Simulation summary

Formula & System & Theory & Remark & Mean length of the Se atom's bonds to the host (in the top atomic layer (a covered site)) [Å] \\
\hline
InP(001) 2×2 surface under H coverage & neutral Se atom on P's site, each dimer carrying one hydrogen atom, supercell area 1.39 nm² & r2SCAN+rVV10 & includes a rearrangement of the surface & 2.74 \\